Calculated properties

Within rev-vdW-DF2, an adsorbed Br atom on the Al-terminated Al3Ta(110) surface precovered with 8.6 C atoms/nm² (supercell area of 1.4 nm²) (remark: this method missed its lab check on clean surfaces; the surface itself rearranges; the layer rearranges into a lower form than its reference; the layer has a lower arrangement that the search missed; may include a further rebuilding of the surface) is found to have a binding energy to the surface (negative if bound) of -3.93 eV.
A Hf atom (bonded to 6 O at 1.98 to 2.28 Å; bonded to the added O; 3.0 Å into the amorphous HfO2 from the electrode's outer plane) at interstitial O (1.9 Å into the amorphous HfO2 from the electrode's outer plane) in a stack of amorphous HfO2 between TaN(001) electrodes with 4.8 more O per nm² was studied in r2SCAN ΔSCF (remark: atoms' shifts narrowly missed their lab check; one small model of the interface; the stack has a lower, rebuilt form; includes a wider rearrangement of the stack; without the defect, a final state screened by an electron from the metal, up to 1 eV under the poorly screened one; a final state screened by an electron from the metal, up to 1 eV under the poorly screened one; the frozen core made Hf's shifts 21% too large in test molecules), where its Hf 4f core-level shift relative to the same atom in the defect-free structure equals -0.09 eV.
Within r2SCAN+rVV10, the band of the bend of CH bonded to two C and Hf (mixed with the C-C stretch of CH bonded to two C and Hf; the 3rd highest in wavenumber of 6 such; one mode per cell) at the reacting site after the step HfCp(NMe2)3 → Hf(C5H5)(NMe2)2* + NMe2* on clean p(2×2)-reconstructed Si(100) surface with asymmetric dimers (1.2 nm² surface cell) (remark: the product may have lower forms) is found to have an ω_harm of 1090 cm⁻¹.
An O atom (bonded to 2 Si at 1.65 to 1.67 Å with an angle of 146°; 2.0 Å from the defect's centre; 0.1 Å into the Si from the interface) at a Si dangling bond (backed by two Si and one O) with added F (charge 0; 0.2 Å into the Si from the interface) in a stack of Al2O3/Si(001) interface was studied in r2SCAN ΔSCF on HSE06 geometries (remark: atoms' shifts narrowly missed their lab check; one small model of the interface; includes this model's interface dipole), where its O 1s binding energy shift relative to the average inside the defect-free amorphous Al2O3 equals -0.22 eV.
Within HSE06 on r2SCAN geometries, an In atom (bonded to 5 O; 3.37 Å from the defect) at an O vacancy (charge +2; the missing O was bonded to 3 In and 1 Zn; nearest metals In at 2.5 Å, In at 2.6 Å, Zn at 2.7 Å, In at 2.9 Å and In at 3.4 Å) in amorphous 3:1:1 indium-gallium-zinc oxide (remark: such values missed their lab check, which had only other elements; a learned potential made the glass) is found to have a ¹¹⁵In C_Q of -243 MHz.
the monocation [Ca(C2H7O7P2)(H2O)5]⁺ in water solution (distorted pentagonal bipyramidal, singlet, ligand bound by 2 phosphoryl O, protonated at alcohol O and phosphoryl O ×3; ligand, in any protonation state: 1-hydroxyethane-1,1-diphosphonate) was studied in B3LYP-D4/C-PCM with no outer waters, where its shortest bond length from Ca to the ligand's phosphoryl O equals 2.365 Å, its maximum Ca–O_phosphoryl distance equals 2.382 Å, its minimum Ca–O(H2O) bond distance equals 2.409 Å and its Ca–H2O bond length (max) equals 2.459 Å.
A vacancy–Si defect pair (V_As–Si_As) in GaAs (net magnetization 0 μB (q = 0), 1 μB (q = -1)) was studied in HISS (remark: one charge is never the lowest (negative U); such values missed their lab check), where its full width at half maximum of the emission band at 0 K for hole capture at charge -1 equals 0.16 eV.
Within r2SCAN ΔSCF on r2SCAN+rVV10 geometries, an O atom (in Cl2OV; bonded to V; accepting an H bond from O) of the adsorbed product of the step O-H* + VOCl3 → O-VOCl2* + HCl on hydroxylated α-Al2O3(0001) surface with 15.3 bridging OH groups per nm² (adsorbed at a surface density of 0.73 × 10¹⁴ per cm²) (remark: its lab check passed, but had no case like this; the product may have lower forms) is found to have an initial-state term of ΔEB(O 1s) relative to the substrate line of 1.86 eV.
the reaction Ir(MeCp)* → Ir(cyclo[C(CH2)CHCHCHCH])* + H* on Ir(100) was studied in harmonic transition-state theory on r2SCAN+rVV10//rev-vdW-DF2 (remark: the same calculation in rev-vdW-DF2 missed its lab check on barriers; the barrier may be too low, as DFT didn't follow the whole path), where its log10 of the forward rate constant in s⁻¹ at 200 °C equals 7.0, its log10 of the forward rate constant in s⁻¹ at 300 °C equals 7.7 and its log10 of the forward rate constant in s⁻¹ at 400 °C equals 8.2.
Within r2SCAN+rVV10, the band of the antisymmetric Si-N stretch of NH bonded to two Si (the lower in wavenumber of 2 such; one mode per cell) at the reacting site after the step N-H* + Si(nPr)Cl3 → N-Si(nPr)Cl2* + HCl on β-phase Si3N4 (0001) surface with areal densities of 6.0 NH2/nm² and 6.0 NH/nm² (1.5 nm² surface cell) (remark: the product may have lower forms) is found to have a mean length of the bonds involved in the stretch of 1.712 Å and a bond-parallel Cartesian force constant k∥ between the two bonded atoms of 20.2 eV/Å².
Within DFT-HSE06, an O vacancy close to the o-Hf0.5Zr0.5O2(100)/a-Al2O3 heterointerface (5.1 Å into the amorphous Al2O3 from interface 1, total charge +1, reaction: H in the O vacancy → the vacancy + H on a nearby anion) (remark: one path at one site in one model; an end point may not be fully relaxed; not checked against measurements) is found to have a ΔE‡ (forward) of 3.00 eV, a reverse activation energy of 0.31 eV and a reaction energy, ΔE of 2.69 eV.
Within PW6B95-D3(BJ)//ωB97X-D3(BJ), the gas-phase ligand exchange Ru(acac)2(CO)2 + BH3 → RuH(acac)(CO)2 + BH2OC(CH3)(CHC(CH3)(O)) (acac: acetylacetonate) (remark: not checked against measurements) is found to have a 298 K reaction enthalpy of -125.4 kJ mol⁻¹.
tetragonal P42/nmc Hf0.5Zr0.5O2 with Al and P substituting 6.25% and 6.25% of the cations, respectively (zero stress, one Hf14Zr14Al2P2O64 special quasirandom structure (SQS)) was studied in DFT-HSE06 (remark: the same calculation in r2SCAN+rVV10 missed its lab check; the tetragonal cell is distorted, and is tetragonal only on average), where its mean static k value at fixed strain equals 28.1, its smallest principal value of εr^S (static) equals 20.2, its ε2^S (static, ε1^S ≤ ε2^S ≤ ε3^S, principal values) equals 29.0 and its highest principal static k value at fixed strain equals 35.2.
Within DFT-r2SCAN, an interstitial Cd atom in tetragonal WSi2 (space group I4/mmm) (remark: not checked against measurements; may not be converged with the cell's size; a lower, disordered structure isn't counted; it pushes an atom of Si off its site) is found to have an E_sol(Cd) vs. bulk Cd of 8.26 eV.
The band of the symmetric Hf-O stretch of OH bonded to two Hf (mixed with the bend of OH bonded to two Hf; Hf-O stretch of OH bonded to two Hf; 2 modes per cell) at the reacting site after the step O-H* + HfCl4 → O-HfCl3* + HCl on hydroxylated m-HfO2(-111) (2.3 terminal OH and 2.3 μ-OH per nm²) (1.3 nm² surface cell) was studied in rev-vdW-DF2 (remark: the product may have lower forms), where its mean length of the bonds involved in the stretch equals 2.121 Å.
Within HSE06 on r2SCAN geometries, an In atom (bonded to 5 O; 3.62 Å from the defect) at an O vacancy holding one H (charge +1; as H on metal; the missing O was bonded to 3 Ga; nearest metals Ga at 1.8 Å, Ga at 2.0 Å, Ga at 2.5 Å, Ga at 3.4 Å and In at 3.6 Å) in amorphous 1:4:1 indium-gallium-zinc oxide (remark: such values missed their lab check, which had only other elements; a learned potential made the glass) is found to have a ¹¹⁵In C_Q of 280 MHz.